| formula | symmetry | system | theory | remark | highest phonon wavenumber at q = 0 (without LO–TO splitting) [cm⁻¹] | expt. |
|---|---|---|---|---|---|---|
| Ba3VSe5 | I4/mcm | - | DFT (r2SCAN) | without LO-TO splitting | 340 | - |
| YAgS2 | C2, No. 5 | - | DFT (PBEsol) | without LO-TO splitting | 287 | - |
| stibnite Sb2S3 | Pnma, No. 62 | +2% uniaxial strain along [001] | rVV10 | without LO-TO splitting | 315 | - |
| ordered AlAs0.4P0.6 | R3m, No. 160 | -0.75% biaxial strain in the (0001) plane | DFT (r2SCAN) | without LO-TO splitting | 467 | - |
| Ti2GaN | R-3m | - | DFT (PBEsol) | without LO-TO splitting | 615 | - |
| Ca4Po3Te | Pm-3m, No. 221 | +2.4% biaxial strain in the (001) plane | DFT (r2SCAN) | without LO-TO splitting | 166 | - |
| β-GaS | P63/mmc | +1.2% shear strain between [1-100] and [0001] | rVV10 | without LO-TO splitting | 343 | unstrained GaS (β, P63/mmc): highest zone-centre phonon = 360.7 cm⁻¹ (293 K, A1g, Raman-active modes, Raman scattering) |
| Mo2CoB2 | Immm, No. 71 | +1% biaxial strain in the (001) plane | DFT (r2SCAN) | without LO-TO splitting | 614 | - |